Calculated properties

PBEsol+DMFT at 600 K, paramagnetic run on CrNb₅WO₄ [P4/mmm], double counting: following, bands: pbesol, kelvin: 600 finished: DMFT bandgap E_g in the PM phase = 0.0 eV, local magnetic moment at long times in dynamical mean-field theory = 2.38 μ_B, equal-time local moment from DMFT = 3 μ_B
r2SCAN+DMFT at 600 K with a fixed double counting, paramagnetic run on Co₂PdZn₂ [P4/nmm] finished: DMFT bandgap E_g in the PM phase = 0.0 eV, max. local √⟨m_z²⟩ (DMFT) = 1.65 μ_B, largest persistent on-site moment along one axis in the paramagnetic DMFT solution = 1.02 μ_B
PBEsol+DMFT at 600 K with a fixed double counting, paramagnetic run on Ni₂Cu [Immm], double counting: fixed, bands: pbesol, kelvin: 600 finished: DMFT bandgap E_g in the PM phase = 0.0 eV, DMFT mass enhancement 1/Z = 1.99, coefficient of the T-linear electronic heat capacity per formula unit in DMFT = 35.7 mJ/(mol K²), largest persistent on-site moment along one axis in the paramagnetic DMFT solution = 0.28 μ_B, max. local √⟨m_z²⟩ (DMFT) = 1.01 μ_B
r2SCAN+DMFT at 600 K with a fixed double counting, paramagnetic run on Ni₂Cu₃ [P3̄m1], double counting: fixed, bands: r2scan, kelvin: 600 finished: DMFT bandgap E_g in the PM phase = 0.0 eV, max. local √⟨m_z²⟩ (DMFT) = 0.97 μ_B
PBEsol+DMFT at 300 K with a fixed double counting, paramagnetic run on CoNiCu₃ [R3m], double counting: fixed, bands: pbesol, kelvin: 300 finished: DMFT bandgap E_g in the PM phase = 0.0 eV, DMFT mass enhancement 1/Z = 2.70, coefficient of the T-linear electronic heat capacity per formula unit in DMFT = 56.5 mJ/(mol K²), largest persistent on-site moment along one axis in the paramagnetic DMFT solution = 0.80 μ_B, max. local √⟨m_z²⟩ (DMFT) = 1.65 μ_B
PBEsol+DMFT at 600 K with a fixed double counting, paramagnetic run on Y₂Fe₂CoIr [C2/m], double counting: fixed, kelvin: 600 finished: DMFT bandgap E_g in the PM phase = 0.0 eV, DMFT mass enhancement 1/Z = 3.20, coefficient of the T-linear electronic heat capacity per formula unit in DMFT = 83.2 mJ/(mol K²), largest persistent on-site moment along one axis in the paramagnetic DMFT solution = 1.70 μ_B, max. local √⟨m_z²⟩ (DMFT) = 2.35 μ_B
PBEsol+DMFT at 600 K with a fixed double counting, paramagnetic run on Fe8Ge [I4/mmm] finished: DMFT bandgap E_g in the PM phase = 0.0 eV, DMFT mass enhancement 1/Z = 4.16, coefficient of the T-linear electronic heat capacity per formula unit in DMFT = 228.6 mJ/(mol K²), max. local √⟨m_z²⟩ (DMFT) = 2.37 μ_B, largest persistent on-site moment along one axis in the paramagnetic DMFT solution = 1.79 μ_B
PBEsol+DMFT at 600 K, paramagnetic run on potassium manganate(VI) [Pnma], double counting: following, bands: pbesol, kelvin: 600 finished: DMFT bandgap E_g in the PM phase = 0.0 eV, largest persistent on-site moment along one axis in the paramagnetic DMFT solution = 0.97 μ_B, max. local √⟨m_z²⟩ (DMFT) = 1.91 μ_B
r2SCAN+DMFT at 600 K with a fixed double counting, paramagnetic run on Mg₃MnCoNi [F4̄3m], double counting: fixed, bands: r2scan, kelvin: 600 finished: DMFT bandgap E_g in the PM phase = 0.0 eV, largest persistent on-site moment along one axis in the paramagnetic DMFT solution = 2.88 μ_B, max. local √⟨m_z²⟩ (DMFT) = 3.17 μ_B
PBEsol+DMFT at 600 K with a fixed double counting, paramagnetic run on MnTa19Nb4S16 [Pm], double counting: fixed, bands: pbesol, kelvin: 600 finished: DMFT bandgap E_g in the PM phase = 0.0 eV, largest persistent on-site moment along one axis in the paramagnetic DMFT solution = 1.97 μ_B, max. local √⟨m_z²⟩ (DMFT) = 2.69 μ_B
r2SCAN+DMFT at 600 K with a fixed double counting, paramagnetic run on KTiTe₂ [P2/c], double counting: fixed, bands: r2scan, kelvin: 600 finished: DMFT bandgap E_g in the PM phase = 0.0 eV, largest persistent on-site moment along one axis in the paramagnetic DMFT solution = 0.83 μ_B, max. local √⟨m_z²⟩ (DMFT) = 1.63 μ_B
r2SCAN+DMFT at 600 K with a fixed double counting, paramagnetic run on ScMn₂GaGe [I4mm], double counting: fixed, kelvin: 600 finished: DMFT bandgap E_g in the PM phase = 0.0 eV
PBEsol+DMFT at 600 K with a fixed double counting, paramagnetic run on Mg2Nb3VN6 [P63/mcm], double counting: fixed, bands: pbesol, kelvin: 600 finished: DMFT bandgap E_g in the PM phase = 0.0 eV, DMFT mass enhancement 1/Z = 1.50, coefficient of the T-linear electronic heat capacity per formula unit in DMFT = 14.9 mJ/(mol K²), largest persistent on-site moment along one axis in the paramagnetic DMFT solution = 0.60 μ_B, max. local √⟨m_z²⟩ (DMFT) = 1.78 μ_B
PBEsol+DMFT at 600 K with a fixed double counting, paramagnetic run on Pd₇RhSe₄S₄ [P4̄], double counting: fixed, bands: pbesol, kelvin: 600 finished: DMFT bandgap E_g in the PM phase = 0.0 eV, largest persistent on-site moment along one axis in the paramagnetic DMFT solution = 0.81 μ_B, max. local √⟨m_z²⟩ (DMFT) = 1.32 μ_B
r2SCAN+DMFT at 600 K with a fixed double counting, paramagnetic run on Li₃Co₄Ni₃Ga₈ [Cmmm], double counting: fixed, bands: r2scan, kelvin: 600 finished: DMFT bandgap E_g in the PM phase = 0.0 eV, largest persistent on-site moment along one axis in the paramagnetic DMFT solution = 0.67 μ_B, max. local √⟨m_z²⟩ (DMFT) = 1.52 μ_B
r2SCAN+DMFT at 600 K with a fixed double counting, paramagnetic run on Cr₃CAs [Cmcm], double counting: fixed, bands: r2scan, kelvin: 600 finished: DMFT bandgap E_g in the PM phase = 0.0 eV, local magnetic moment at long times in dynamical mean-field theory = 1.38 μ_B, equal-time local moment from DMFT = 2.31 μ_B